Simulation summary

Q: What does r2SCAN+rVV10 give for Hf/Al(100) (single adatom) (remark: this method missed its lab check on metal adatoms)?
A: The adsorption energy from the free atom (negative if bound) is -4.638 eV.

Task: estimate the LAK on r2SCAN geometries result for the nearest metal to an H on metal at an O vacancy holding two H (charge 0) in amorphous In-Ga-Zn oxide (In:Ga:Zn = 3:1:1) (remark: such values missed their lab check; a learned potential made the glass; some sites aren't minima in HSE06; some sites include a lasting rearrangement of the glass).
Answer: size of the quadrupole coupling C_Q of ⁶⁷Zn (mean over 7 sites where that is Zn) 16.2 MHz, size of the quadrupole coupling C_Q of ⁶⁷Zn (lowest of 7 sites where that is Zn) 9.7 MHz, size of the quadrupole coupling C_Q of ⁶⁷Zn (highest of 7 sites where that is Zn) 21.6 MHz and scatter (1σ) of the size of the quadrupole coupling C_Q of ⁶⁷Zn (over 7 sites where that is Zn) 4.8 MHz

Task: estimate the RPBE//rev-vdW-DF2 result for the elementary step CH3CH2CCH* → CH3CH2CC* + H* at the Co/Si-terminated (110) surface of CoSi2.
Answer: activation barrier from the adsorbed reactant 1.80 eV and energy of the transition state relative to the gas-phase reactant 0.12 eV

Q: What does DFT (r2SCAN) give for a self-supporting film (orientation (100), thickness 0.8 nm) of cubic AuAl2 intermetallic (space group Fm-3m) (5 atomic layers, both faces Al-terminated, 300 K, current along [001]) (remark: not checked against measurements)?
A: The ballistic conductance per width is 9.59 G₀/nm, the ballistic conductance per cross-sectional area is 0.928 ×10¹⁵ S/m², the ratio to the bulk's ballistic conductance per area is 1.27 and the ratio to the bulk's conductivity (at the same constant relaxation time) is 0.860.

Task: estimate the r2SCAN+rVV10 result for the band of the bend of CH bonded to two C and Ru (the 6th highest in wavenumber of 6 such; 3 modes per cell) at the reacting site after the step RuCp2 → Ru(C5H5)* + C5H5* on clean W(110) surface (1.1 nm² cell) (remark: such values missed their lab check in r2SCAN+rVV10; the product may have lower forms).
Answer: harmonic wavenumber (intensity-weighted mean) 785 cm-1 and harmonic wavenumber with D in place of H 599 cm-1

Q: What does r2SCAN+rVV10//rev-vdW-DF2 give for AlCl3 adsorbed on Al-terminated γ-TiAl(110) precovered with 4.4 N(CH3)2 per nm² (1.37 nm² cell) (remark: the same calculation in rev-vdW-DF2 missed its lab check on clean surfaces; the surface itself rearranges; the layer rearranges into a higher form than its reference, and a lower one may exist; the slab's lower magnetic state isn't used; it binds differently on the clean surface)?
A: The change in adsorption energy from the clean surface (positive if weaker) is 1.02 eV.

Q: What does hybrid DFT (HSE06) give for a pair made of a missing oxygen atom and a niobium-on-hafnium substitution in monoclinic HfO2 (charge -2, spin 1/2, on the O site with 4 Hf at a mean 2.20 Å, about C1 symmetry, nucleus: O with 3 Hf at 2.12 to 2.15 Å and 1 Nb at 2.26 Å, 2.26 Å from the atom with the most spin)?
A: The isotropic ¹⁷O hyperfine coupling a is -1.88 MHz, the axial ¹⁷O hyperfine coupling b (A∥ = a + 2b) is -3.82 MHz, the quadrupole coupling eQVzz/h of ¹⁷O is -0.76 MHz, the field-gradient asymmetry η is 0.59, the net spin on the atom (in its Voronoi cell) is 0.044 electrons and the net p spin on the atom (in its PAW sphere) is 0.009 electrons.

Q: What does harmonic transition-state theory on optB88-vdW//rev-vdW-DF2 give for the transfer of one bromine atom from ScBr3* to the surface, leaving ScBr2*, on Al3Sc(111) (Al/Sc-terminated, 5.2 preadsorbed C2H5/nm²) (1.16 nm² cell) (remark: the same calculation in rev-vdW-DF2 missed its lab check on clean surfaces' barriers; the layer rearranges into a higher form than its reference, and a lower one may exist; getting through the layer probably has a higher barrier; may be too fast, as any rise to the separated fragments isn't counted)?
A: The log10 of the forward rate constant in s⁻¹ (200 °C) is 2.0, the log10 of the forward rate constant in s⁻¹ (300 °C) is 3.8, the log10 of the forward rate constant in s⁻¹ (400 °C) is 5.0 and the log10 of the reaction probability per collision from the gas (300 °C, if the layer doesn't block it) is -1.0.

Q: What does DFT (r2SCAN) give for an O atom (bonded to 3 Ga; 3.07 Å from the defect) at interstitial H (charge -1; as a hydroxyl; nearest metals Ga at 2.4 Å, Zn at 2.7 Å, Ga at 2.7 Å, Ga at 3.0 Å and Zn at 3.1 Å) in amorphous oxide of Ga and Zn in the atomic ratio 2:1 (remark: such values missed their lab check; a learned potential made the glass; metals trap two of the electrons)?
A: The quadrupole coupling C_Q of ¹⁷O is 4.14 MHz and the field-gradient asymmetry η is 0.64.

Q: What does a collision-limit estimate on ωB97M-V//PBE0-D3(BJ) give for the gas-phase reaction W(CO)5(NMe3) → W(CO)5 + NMe3 (remark: not checked against measurements)?
A: The log10 of an upper bound on the high-pressure rate constant in s⁻¹ (200 °C) is 2.2, the log10 of an upper bound on the high-pressure rate constant in s⁻¹ (300 °C) is 5.1 and the log10 of an upper bound on the high-pressure rate constant in s⁻¹ (400 °C) is 7.0.

Q: What does rev-vdW-DF2 give for Ti(0001) with one Ti atom 2.2 Å below the surface replaced by Zn (remark: magnetic, but relaxed without spin)?
A: The height of Zn above the clean surface's top atoms is -2.30 Å, the displacement of Zn from the lattice site is 0.13 Å, the distance from Zn to the nearest Ti is 2.73 Å, the Bader charge of Zn is -1.10 e and the largest displacement of a host atom is 0.13 Å.

Q: What does rev-vdW-DF2 give for substitutional Nb at the Ti site 0.6 Å below the Si/Ti-terminated C54-TiSi2(131) surface (axes a < b < c) (remark: this method missed its lab check on pure metals)?
A: The substitution energy (Nb taken from solid Nb, Ti returned to solid Ti) is 0.12 eV and the segregation energy (from the like site 4.6 Å deep, negative if this site is favored) is 0.10 eV.

Q: What does r2SCAN+rVV10 give for a perovskite cell of 8 SrTiO3 units with 4 of its strontium atoms replaced by barium (one quasi-random cell, (110) film clamped to the lattice of SrRuO3, space group Ama2, pseudocubic axes a ≤ b) (remark: not checked against measurements; functionals give different space groups; for one orientation of the dopants; omits the quantum motion that keeps real SrTiO3 non-polar; includes local shifts around the defects)?
A: The mean polar displacement of Ti along a is 0.082 Å, the mean polar displacement of Ti along b is 0.082 Å and the mean polar displacement of Ti along c is 0.000 Å.

Q: What does DFT (r2SCAN) give for a pair made of a missing phosphorus atom and a nitrogen-on-phosphorus substitution in cubic InP (space group F-43m) (charge -1, C1 symmetry, local vibrational mode: the 2nd highest of 3)?
A: The harmonic wavenumber is 442 cm-1, the harmonic wavenumber (64-site cell, one k-point) is 452 cm-1 and the harmonic wavenumber (¹⁵N in place of ¹⁴N at the defect's N) is 428 cm-1.

Task: estimate the DD-PBE0 on HSE06 geometries result for a pair made of a sodium-on-magnesium substitution and a nitrogen-on-oxygen substitution in rock-salt MgO (charge -1, spin 1/2, about C4v symmetry, nucleus: N with 5 Mg at 2.10 to 2.12 Å and 1 Na at 2.21 Å, part of the defect and with the most spin).
Answer: isotropic ¹⁴N hyperfine coupling a 15.3 MHz, axial ¹⁴N hyperfine coupling b (A∥ = a + 2b) 37.7 MHz, quadrupole coupling eQVzz/h of ¹⁴N 6.81 MHz and net spin on the atom (in its Voronoi cell) 0.828 electrons

Q: What does DFT (r2SCAN) give for Mn on Sc's site in ScAl (space group Pm-3m) (rich limits set by the pure elements or spontaneous vacancies, ignoring other compounds) (remark: not checked against measurements)?
A: The solution energy (Sc-rich, Mn from bulk Mn) is 0.70 eV and the solution energy (Al-rich, Mn from bulk Mn) is -0.29 eV.

Q: What does r2SCAN on HSE06 geometries give for a pair made of interstitial lithium and a nitrogen-on-oxygen substitution in wurtzite ZnO (charge +1, spin 1/2, about Cs symmetry, nucleus: O with 1 Li at 1.92 Å and 4 Zn at 2.02 to 2.08 Å, 3.03 Å from the atom with the most spin, mean of 2 alike)?
A: The quadrupole coupling eQVzz/h of ¹⁷O is 0.41 MHz and the net spin on the atom (in its Voronoi cell) is 0.022 electrons.

Q: What does RPBE give for a threefold-coordinated Si atom (O_3≡Si•) near the interface of SiO2 on Si(001) (model 2) (2.6 Å into the amorphous SiO2 from interface 1, total charge 0, reaction: Si• + HF → Si-F + H) (remark: one path at one site in one model; not checked against measurements)?
A: The reaction energy from separated reactants to separated products is -0.62 eV.

Task: estimate the HSE06-D3(BJ)//r2SCAN+rVV10 result for the ligand transfer F* + SiHCl(CH3)2 → Cl* + SiHF(CH3)2, which hands Cl to the added Zn atom (originally bonded to 5 F) on ZnF2(110) with an extra ZnF2 formula unit (1.65 nm² cell) (remark: not checked against measurements).
Answer: energy of the most strongly bound state found (relative to the separated reactants) -1.74 eV

Q: What does B3LYP-D4/C-PCM give for the first saddle point along the reaction coordinate for Sn–O cleavage by HF2⁻ in water (SnO2 modeled as a SnF3-OSn(OH)3 cluster) (3 further explicit waters, etchant at 1 mol/L, a path on which the metal first binds the new group; at this point: Sn-F forms and H transfer)?
A: The Sn-O distance (bond to the leaving group) is 2.032 Å, the magnitude of the imaginary frequency is 59 cm-1, the Sn-F distance (forming bond) is 3.047 Å and the angle between the forming bond and the bond to the leaving group is 74 degrees.

Q: What does DFT (PBEsol) give for cubic sodium chloride (NaCl) (space group Fm-3m) (in tension along [100], other stresses relaxed) (remark: the same calculation in r2SCAN missed its lab check; in r2SCAN an instability sets in before the peak)?
A: The ideal tensile strength (first peak of the true stress) is 2.83 GPa.

Q: What does r2SCAN molecular dynamics give for the recoil ejection of Ti from the surface of initially bare TiN(100), then modified (N replaced by 3 Cl: 2.8 per nm²) (kick along the outward normal to the Ti atom, which has 1 Ti-N and 4 Ti-Cl bonds to the surface and lies 0.48 Å below the highest atom, 0.71 nm² cell at 0 K, one trajectory after a recoil of 9.7 eV)?
A: The rise of the Ti (at 8.67 fs) is 0.53 Å, the rise of the Ti (at 18.09 fs) is 1.07 Å, the rise of the Ti (at 26.35 fs) is 1.51 Å, the rise of the Ti (at 37.24 fs) is 2.05 Å, the rise of the Ti (at 50.48 fs) is 2.58 Å and the rise of the Ti (at 64.02 fs) is 3.01 Å.

Task: estimate the r2SCAN + harmonic transition-state theory result for a Ga dangling bond with two Sb and one O back-bond near the Al2O3/Ga-terminated GaSb(001) interface (0.2 Å into the GaSb from interface 1, the upper cation-terminated (001) face of GaSb against Al2O3, total charge 0, reaction: Ga• + H2O → Ga-OH + H) (remark: one path at one site in one model; more than one step, with one saddle converged; the released atom ends up bonded, not free; the products have a lower arrangement; only H's modes are counted, with one too many at the saddle; no tunnelling; not checked against measurements).
Answer: kinetic isotope effect on the reverse rate, hydrogen over deuterium (at 125 °C) 1.2 and kinetic isotope effect on the reverse rate, hydrogen over deuterium (at 400 °C) 1.1

Q: What does G0W0@ωB97X-D3(BJ)//ωB97X-D3(BJ) give for gaseous SnMeI2 (name: diiodo(methyl)tin) (remark: not checked against measurements)?
A: The binding energy of occupied level 1 (counted from the highest, with levels of like energy grouped) is 8.3 eV, the binding energy of occupied level 2 (counted from the highest, with levels of like energy grouped) is 9.6 eV, the binding energy of occupied level 3 (counted from the highest, with levels of like energy grouped) is 9.8 eV, the binding energy of occupied level 4 (counted from the highest, with levels of like energy grouped) is 9.9 eV, the binding energy of occupied level 5 (counted from the highest, with levels of like energy grouped) is 10.2 eV and the binding energy of occupied level 6 (counted from the highest, with levels of like energy grouped) is 10.5 eV.

Q: What does DFT (r2SCAN) give for β-Ga2O3 (C2/m) with Se on 4.17% of the Ga sites (1.6×10²¹ cm⁻³) (periodic array of neutral dopants, site beside 4 O, at the undoped r2SCAN lattice, site symmetry m, no spin-orbit coupling) (remark: not checked against measurements; another form is close in energy, and other methods may prefer it)?
A: The calculated mean energy of the majority-spin Se p level in the gap (above the valence band edge) is 1.79 eV, the calculated bottom of the majority-spin Se p level in the gap (above the valence band edge) is 1.75 eV, the calculated top of the majority-spin Se p level in the gap (above the valence band edge) is 1.82 eV, the filling of the majority-spin Se p level in the gap is 100 % and the share on Se of the majority-spin Se p level in the gap is 46 %.

Q: What does DFT (r2SCAN) give for Ag migration by the vacancy mechanism in Ni2Al3 (space group P-3m1) (on Al's site, paired with a vacancy of Al, rich limits set by the pure elements or spontaneous vacancies, ignoring other compounds) (remark: this method missed its lab check; an upper bound; diffusion in real samples may be far faster)?
A: The activation energy of diffusion with equilibrium vacancies (Ni-rich) is 2.95 eV and the activation energy of diffusion with equilibrium vacancies (Al-rich) is 4.01 eV.

Q: What does TASK give for vacant N site near the boundary between Si3N4 and GaN(1-100) (0.5 Å into the GaN from interface 2, at a site bonded to 3 Ga + 1 Si) (remark: one site in one model; the same calculation in HSE06 missed its lab check)?
A: The effective correlation energy U (charge 0) is 0.09 eV, the effective correlation energy U (charge -1) is 1.82 eV and the effective correlation energy U (charge -2) is -0.08 eV.

Task: estimate the HSE06-D3(BJ) result for the band of the bend of OH bonded to Si (mixed with the Si-O stretch of OH bonded to Si; one mode per cell) at the reacting site before the step O-HfBr3* + H2S → O-HfBr2(SH)* + HBr (earlier: HfBr4 binds at O-H and loses Br as HBr) on α-cristobalite SiO2(101) with 4.9 single silanols per nm² (1.6 nm² cell) (remark: not checked against measurements).
Answer: infrared intensity (per cell, field normal to the surface) 43 km/mol

Q: What does binary-encounter-Bethe (BEB) theory on Hartree-Fock orbitals with an ωB97M-V threshold give for gaseous MnCp(CO)2(PH3) (name: dicarbonyl(cyclopentadienyl)(phosphine)manganese) (remark: not checked against measurements; its ionization threshold is unsure)?
A: The peak total electron-impact ionization cross section is 23.2 Å² and the electron energy at the peak of the ionization cross section is 84 eV.

Q: What does hybrid DFT (HSE06) give for a pair made of a gallium-on-silicon substitution and a chlorine-on-carbon substitution in 4H-SiC (4H polytype, charge -1, spin 1/2, on the hexagonal site of C and the hexagonal site of Si, about C1 symmetry, nucleus: C with 4 Si at 1.87 to 1.90 Å, 4.38 Å from the atom with the most spin)?
A: The isotropic ¹³C hyperfine coupling a is 23.5 MHz, the axial ¹³C hyperfine coupling b (A∥ = a + 2b) is 1.37 MHz, the net spin on the atom (in its Voronoi cell) is 0.015 electrons, the net s spin on the atom (in its PAW sphere) is 0.003 electrons and the net p spin on the atom (in its PAW sphere) is 0.007 electrons.

Task: estimate the HSE06+D3(BJ) result for O at an interstitial site near the interface between the WS2 monolayer and its amorphous HfO2 overlayer (0.1 Å into the monolayer WS2 from interface 1, bonded to 1 S at charge 0, bonded to 1 H + 1 Hf at charge -2) (remark: one site in one model; its depth differs with its charge).
Answer: net spin moment (charge state -1) 1 μB, length of the O atom's shortest bond, to Hf (charge state -1) 2.116 Å, intrinsic atomic orbital (IAO) charge of the O atom (charge state -1) -0.59 e and largest Hirshfeld spin of one atom, on O (charge state -1) 0.66 μB

Task: estimate the optB88-vdW//rev-vdW-DF2 result for the reaction Al(N(CH3)2)(iPr-amd)* → Al(N(CH3)2)* + iPr-amd* on Al/Cu-terminated θ-CuAl2(101) (iPr-amd: N,N'-diisopropylacetamidinate) (remark: the same calculation in rev-vdW-DF2 missed its lab check; the saddle has no imaginary mode on a rigid slab; the surface itself rearranges; the barrier may be too low, as DFT didn't follow the whole path; DFT didn't follow the whole path).
Answer: activation barrier from the adsorbed reactant 1.50 eV